LaO<sub>2</sub>(010) (C2/m), 4.1 Å thin film by PBEsol => surface energy per unit area 0.90 J/m2
TaNb3C2 (Pmn21), (010) surface, 10.9 Å film by r2SCAN+SOC (remark: doubtful: it includes the strain energy of another functional's geometry) => surface energy per unit area 3.35 J/m2
NiTaO<sub>4</sub>(100) (I4<sub>1</sub>md), 9.8 Å thin film by PBEsol => WF 6.80 eV
paramelaconite (Cu<sub>4</sub>O<sub>3</sub>), Cd<sub>Cu</sub> center (4-fold site), on 1 of 16 sublattice sites by PBEsol (remark: doubtful) => substitutional energy -0.46 eV
SiSSe (C2/m), As<sub>S</sub> center, doped with 10% arsenic by r2SCAN+D3(BJ) => total spin moment per cell 1 Bohr magnetons, maximum atom-resolved spin moment 0.381 Bohr magnetons
ZrRh<sub>5</sub>In<sub>4</sub>(110) (P4/mmm), 4.6 Å thin film by HSE06 (remark: doubtful: it includes the strain energy of another functional's geometry) => surface energy per unit area 1.36 J/m2
Zr<sub>3</sub>AlC<sub>2</sub> MAX phase by r2SCAN+D3(BJ)-ATM => density of electronic states g(E) within roughly 0.4 eV on either side of the Fermi level 0.275 states/eV per atom
TiNi<sub>4</sub>Al<sub>5</sub>(110) (P4/mmm), 8.1 Å thin film by MACE-MPA-0 (machine-learned potential) => surface energy per unit area 1.61 J/m2
Zr<sub>4</sub>InGeN<sub>2</sub>(11-20) (P-6m2), 6.5 Å thin film by r2SCAN+SOC (remark: doubtful: it includes the strain energy of another functional's geometry) => surface energy per unit area 1.65 J/m2
SnNb<sub>2</sub>MoS<sub>8</sub> (P3m1), V<sub>S</sub><sup>×</sup> center (site 7 of 8), 36-atom supercell, referenced to the pure elements by PBEsol (remark: doubtful: it includes the strain energy of another functional's geometry) => E<sub>f</sub> 3.30 eV
YPt<sub>2</sub>In, (010) thin film, ca. 9 Å thick, in the ordered crystal's own setting, outermost In sites occupied by Cd by r2SCAN => density of electronic states g(E) within roughly 0.2 eV on either side of the Fermi level 0.511 states/eV per atom
SmTiGe (I4/mmm) by HISS => magnetic moment 2.34 μB per atom
CaPtSn(10-10) (P-62m), 12.7 Å thin film by AM05 (remark: doubtful: it includes the strain energy of another functional's geometry) => surface energy per unit area 1.09 J/m2
Ga<sub>5</sub>NPAs<sub>3</sub>(100) (Imm2), 7.6 Å thin film by HISS => ionization potential 5.47 eV
NbS<sub>2</sub>Br<sub>2</sub> (C2/m), 2D form, 1L nanosheet by MVS => calculated energy gap 1.96 eV
L10 CoPt (P4/mmm), Cr substituting for Pt, 12.5% Cr by HSE06 => density of electronic states g(E) within roughly 0.4 eV on either side of the Fermi level 0.346 states/eV per atom, electron spin polarization in an energy window around E<sub>F</sub> -33.61 %, total spin moment per cell 23.61 Bohr magnetons, maximum atom-resolved spin moment 3.298 Bohr magnetons
ZrSnSe<sub>4</sub> (Cmc2<sub>1</sub>) by r2SCAN+D3(BJ) => a 3.810 Å, cell parameter along the b axis 15.36 Å, c-axis lattice parameter 10.87 Å
GaS (R-3m), Ta<sub>Ga</sub> center, on 1 of 14 sublattice sites by PBEsol => total spin moment per cell 2 Bohr magnetons, maximum atom-resolved spin moment 1.659 Bohr magnetons
YCuF<sub>6</sub> (R-3), Ag<sub>Cu</sub> center, on 1 of 4 sublattice sites by PBEsol => substitutional energy 1.87 eV
In<sub>6</sub>GaSn<sub>2</sub>(100) (C2/m), 6.2 Å thin film by HSE06 (remark: doubtful: it includes the strain energy of another functional's geometry) => surface energy per unit area 0.39 J/m2
MnP-type PdSi (Pnma), Cu<sub>Pd</sub> center, on 1 of 16 sublattice sites by r2SCAN => a 5.587 Å, cell parameter along the b axis 3.427 Å, c-axis lattice parameter 6.134 Å, mean distance between the dopant and its 10 nearest neighbours 2.632 Å, relative change in mean atomic volume -0.526 %
InAlAsSb(11-20) (P3m1), 6.5 Å thin film by HISS+SOC => electron affinity χ 4.25 eV
CaZn<sub>2</sub>Al<sub>2</sub>(110) (P4/nmm), 4.1 Å thin film by r2SCAN+D3(BJ) => WF 3.63 eV
WMo<sub>2</sub>AlN<sub>4</sub> (P3m1) by r2SCAN => calculated energy gap 0.00 eV